Calculated properties

Within BEEF-vdW on rescaled rev-vdW-DF2 geometries, substitutional Ag on the Rh site 3.3 Å below the Si-terminated (011) surface of MnP-type RhSi (b < a < c setting) (remark: the same calculation in rev-vdW-DF2 missed its lab check on pure metals) is found to have a substitution energy (Ag taken from solid Ag, Rh returned to solid Rh) of 2.25 eV. Zn-doped stepped Ru(10-15) (one dopant atom on the Ru site 3.9 Å below the surface) was studied in r²SCAN+rVV10 on rescaled rev-vdW-DF2 geometries (remark: the same calculation in rev-vdW-DF2 missed its lab check on pure metals), where its substitution energy (Zn taken from solid Zn, Ru returned to solid Ru) equals 0.34 eV. amorphous Ta4N5 with one Ta atom replaced by Si (site average) was studied in PBEsol on r²SCAN geometries (remark: not checked against measurements; a learned potential made the glass), where its substitution energy (against bulk Si and bulk Ta) equals 1.24 eV. Within rev-vdW-DF2, substitutional Sn on one Si site 2.5 Å below the Si-terminated (112) surface of tetragonal WSi2 (remark: this method missed its lab check on pure metals) is found to have a substitution energy (Sn taken from solid α-Sn, Si returned to solid Si) of 2.29 eV and a segregation energy (from the like site 4.4 Å deep, negative if this site is favored) of 0.29 eV. Within BEEF-vdW on rescaled rev-vdW-DF2 geometries, substitutional Ge at the Al site 2.1 Å below the Al/Ru-terminated RuAl(110) surface (remark: the same calculation in rev-vdW-DF2 missed its lab check on pure metals) is found to have a substitution energy (Ge taken from solid Ge, Al returned to solid Al) of 0.62 eV and a segregation energy (from the like site 4.2 Å deep, negative if this site is favored) of 0.04 eV. Al in place of one N atom in the top plane of the N-terminated ε-TaN(10-11) surface (Al relaxes off the site) was studied in RPBE on rescaled rev-vdW-DF2 geometries (remark: the same calculation in rev-vdW-DF2 missed its lab check on pure metals; metastable, as the impurity lies lower away from the site), where its substitution energy (Al taken from solid Al, N returned to gaseous NH3 minus 3/2 H2) equals 1.81 eV and its segregation energy (from the like site 4.8 Å deep, negative if this site is favored) equals -5.51 eV. a substitutional O atom in the topmost atomic layer of the stepped Rh(211) surface (O moves off-site on relaxation) was studied in rev-vdW-DF2 (remark: this method missed its lab check on pure metals), where its substitution energy (O taken from gaseous H2O minus H2, Rh returned to solid Rh) equals 0.53 eV and its segregation energy (from the like site 4.5 Å deep, negative if this site is favored) equals -3.08 eV. Within BEEF-vdW on rescaled rev-vdW-DF2 geometries, a single Cu-for-Nb substitution 1.2 Å under the terminating Si plane of NbSi2(10-12) (remark: the same calculation in rev-vdW-DF2 missed its lab check on pure metals) is found to have a substitution energy (Cu taken from solid Cu, Nb returned to solid Nb) of 1.73 eV and a segregation energy (from the like site 4.1 Å deep, negative if this site is favored) of -1.63 eV. Within PBEsol on r²SCAN geometries, amorphous Ta39Al14N47 with one Ta atom replaced by Ru (site average) (remark: not checked against measurements; a learned potential made the glass) is found to have a substitution energy (against bulk Ru and bulk Ta) of 1.97 eV. Within BEEF-vdW on rescaled rev-vdW-DF2 geometries, the Si-terminated NiSi2(111) slab with B substituted at one Si site 1.4 Å below the surface (remark: the same calculation in rev-vdW-DF2 missed its lab check on pure metals) is found to have a substitution energy (B taken from gaseous BH3 minus 3/2 H2, Si returned to solid Si) of 0.65 eV and a segregation energy (from the like site 4.6 Å deep, negative if this site is favored) of 0.00 eV. substitutional C on the Ti site 4.2 Å below the Si-terminated C49-TiSi2(021) surface (axes a < c < b, C relaxes off the site) was studied in r²SCAN+rVV10 on rescaled rev-vdW-DF2 geometries (remark: the same calculation in rev-vdW-DF2 missed its lab check on pure metals; the real surface would probably be partly covered by its own adatoms), where its substitution energy (C taken from gaseous CH4 minus 2 H2, Ti returned to solid Ti) equals 5.75 eV and its segregation energy (from the like site 4.5 Å deep, negative if this site is favored) equals -0.17 eV. Sn in place of one Ni atom 0.7 Å below the Ni-terminated δ-Ni2Si(100) surface (axes b < a < c, Sn relaxes off the site) was studied in r²SCAN+rVV10 on rescaled rev-vdW-DF2 geometries (remark: the same calculation in rev-vdW-DF2 missed its lab check on pure metals; the clean slab may be magnetic), where its substitution energy (Sn taken from solid α-Sn, Ni returned to ferromagnetic solid Ni) equals -0.06 eV.